Computed values

At the DFT-LDA level, Ru2VTi (P4/mmm, no. 123) shows a N(E) within ~0.4 eV of EF of 1.140 states/eV per atom and an energy of mixing ΔE_mix (reference states: VRu and TiRu, both in space group Pm-3m) of 7.862 meV per atom.
At the r²SCAN+rVV10 level, ZnAl2Fe9 (P-3m1, no. 164) shows a N(E) within ~0.4 eV of EF of 0.505 states/eV per atom, a spin polarization ratio near the Fermi energy of -57.94 %, a highest spin magnetic moment among all atomic sites of 2.635 μB and an energy of mixing ΔE_mix (reference states: Fe3Zn and Fe3Al, both in space group Pm-3m) of -2.266 meV per atom.
According to GGA-PBEsol, ordered HgSn0.5Si0.5Bi2 (I-4, no. 82) has a N(E) within ~0.4 eV of EF of 0.223 states/eV per atom.
According to r2SCAN meta-GGA, C2V3Mo (P-3m1, no. 164) has a N(E) within ~0.4 eV of EF of 0.518 states/eV per atom, a frequency of the highest optical mode at Γ in the computed cell of 764.5 1/cm and an energy of mixing ΔE_mix (reference states: CV2 and CMo2, both in space group P-3m1) of -17.02 meV per atom.
At the AM05 level, ordered NiSn0.5Ge1.5 (Pn-3m, no. 224) (remark: doubtful) shows a N(E) within ~0.4 eV of EF of 0.365 states/eV per atom.
According to r2SCAN meta-GGA, Ga3Au6NbTa2 (Cmmm, no. 65) has a N(E) within ~0.4 eV of EF of 0.459 states/eV per atom and a frequency of the highest optical mode at Γ in the computed cell of 194.0 1/cm.
According to GGA-PBEsol, rock-salt YSe (Fm-3m, no. 225) has a N(E) within ~0.4 eV of EF of 0.445 states/eV per atom and a frequency of the highest optical mode at Γ in the computed cell of 213.4 1/cm.
At the r2SCAN meta-GGA level, NbSi2C3 (P6_3mc, no. 186) shows a N(E) within ~0.4 eV of EF of 0.308 states/eV per atom.
According to PBEsol+SOC, CdPtAgAu5 (Immm) has a N(E) within ~0.4 eV of EF of 0.355 states/eV per atom.
According to GGA-PBEsol, Zn2Pt6VNb3 (I4mm, no. 107) has a N(E) within ~0.4 eV of EF of 0.538 states/eV per atom, an arithmetic mean of the Voigt and Reuss shear moduli of 109.5 GPa, a polycrystalline Young's modulus (Hill) of 284.1 GPa, a frequency of the highest optical mode at Γ in the computed cell of 255.8 1/cm, an energy of mixing ΔE_mix (reference states: V2Pt3Zn and Nb2Pt3Zn, both in space group P4/mmm) of 7.156 meV per atom and a Poisson's ratio from the Hill-averaged bulk and shear moduli of 0.297.
At the DFT-LDA level, Bi2IrLiO6 (R3, no. 146) shows a N(E) within ~0.4 eV of EF of 0.466 states/eV per atom.
At the GGA-PBEsol level, Nb5ZrC6 (P4/mmm, no. 123) shows a N(E) within ~0.4 eV of EF of 0.354 states/eV per atom, an arithmetic mean of the Voigt and Reuss shear moduli of 209.7 GPa, a polycrystalline Young's modulus (Hill) of 511.9 GPa, a c11 of 564.4 GPa, a c12 of 234.0 GPa and a c13 of 113.8 GPa.
According to GGA-PBEsol, Cu2Ag2Sr3P4 (P-3m1, no. 164) has a N(E) within ~0.4 eV of EF of 0.380 states/eV per atom.
According to r²SCAN+D3(BJ), SnHf2S4TeSe (Cm, no. 8) has a N(E) within ~0.4 eV of EF of 0.166 states/eV per atom, a frequency of the highest optical mode at Γ in the computed cell of 318.6 1/cm and an energy of mixing ΔE_mix (reference states: Hf2SnS4Se2 and Hf2SnS4Te2, both in space group Cm) of -5.229 meV per atom.
According to r²SCAN+rVV10, Co4Ca2B4ON (Cmmm, no. 65) (uniaxial strain ∥ [100]: -2.4%) has a N(E) within ~0.4 eV of EF of 0.475 states/eV per atom, an energy difference ΔE with respect to the unstrained lattice of 6.467 meV per atom and an axial stress under uniaxial loading (tensile positive) of -8.841 GPa.
According to DFT-LDA, VZrGe (I4/mmm, no. 139) has a N(E) within ~0.4 eV of EF of 0.659 states/eV per atom.
At the HSE06 hybrid DFT level, Cu3Li (Pm-3m, no. 221) shows a N(E) within ~0.4 eV of EF of 0.255 states/eV per atom.
According to r²SCAN+SOC, AgCu3K4 (Pmm2, no. 25) has a N(E) within ~0.4 eV of EF of 0.362 states/eV per atom.
According to rev-vdW-DF2, Al3PtTa2 (P6_3/mmc, no. 194) has a N(E) within ~0.4 eV of EF of 0.388 states/eV per atom.
According to r2SCAN meta-GGA, Cu4TiAgPt4 (Pmmm, no. 47) has a N(E) within ~0.4 eV of EF of 0.490 states/eV per atom, a frequency of the highest optical mode at Γ in the computed cell of 263.7 1/cm and an energy of mixing ΔE_mix (reference states: Pt4AgCu5 and Pt4AgTi5, both in space group Pmmm) of -118.6 meV per atom.
At the GGA-PBEsol level, V2H (I4_1/amd, no. 141) shows a N(E) within ~0.4 eV of EF of 0.714 states/eV per atom.
At the r²SCAN+D3(BJ) level, Sc8Li3Mg (Cm) shows a N(E) within ~0.4 eV of EF of 1.242 states/eV per atom.
At the HSEsol+SOC level, Al3Cu6MoTa2 (Cmmm, no. 65) shows a N(E) within ~0.4 eV of EF of 0.302 states/eV per atom and an energy of mixing ΔE_mix (reference states: TaCu2Al and MoCu2Al, both in space group P4/mmm) of -28.24 meV per atom.
According to PBEsol+SOC, Co2FeScC (P4/mmm, no. 123) has a N(E) within ~0.4 eV of EF of 0.680 states/eV per atom, a highest spin magnetic moment among all atomic sites of 0.500 μB and a maximum magnitude of the site-projected orbital moment of 0.044 μB.
According to GGA-PBEsol, Mo3NbW4 (Cm, no. 8) has a N(E) within ~0.4 eV of EF of 0.492 states/eV per atom, an arithmetic mean of the Voigt and Reuss shear moduli of 134.0 GPa, a polycrystalline Young's modulus (Hill) of 348.3 GPa, a frequency of the highest optical mode at Γ in the computed cell of 278.5 1/cm, an energy of mixing ΔE_mix (reference states: WMo and WNb, both in space group P21/m) of -29.07 meV per atom and a Poisson's ratio from the Hill-averaged bulk and shear moduli of 0.299.
At the LDA (VWN) level, IrB2 (Pmmn, no. 59) shows a N(E) within ~0.4 eV of EF of 0.273 states/eV per atom.
At the DFT-LDA level, Sc2YLaSb2 (Imma, no. 74) shows a N(E) within ~0.4 eV of EF of 1.065 states/eV per atom.
According to r²SCAN+D3(BJ), Hf4Si2AsPTe4 (I-42m, no. 121) has a N(E) within ~0.4 eV of EF of 0.219 states/eV per atom, a frequency of the highest optical mode at Γ in the computed cell of 368.4 1/cm and an energy of mixing ΔE_mix (reference states: Hf2SiAsTe2 and Hf2SiPTe2, both in space group P-4m2) of 1.225 meV per atom.
At the mBEEF level, Hg3Ga3SbAs2Te3 (Cm) shows a N(E) within ~0.4 eV of EF of 0.072 states/eV per atom.
According to SG4, Mg3La3Sc3CdIn2 (Imm2) has a N(E) within ~0.4 eV of EF of 0.881 states/eV per atom and an energy of mixing ΔE_mix (reference states: MgLaScIn and MgLaScCd, both in space group F-43m) of -1.593 meV per atom.
At the AM05 level, TaTiGe (P4/nmm, no. 129) shows a N(E) within ~0.4 eV of EF of 0.628 states/eV per atom.
According to GGA-PBEsol, Ru2ZrSc (I4/mmm, no. 139) has a N(E) within ~0.4 eV of EF of 0.505 states/eV per atom.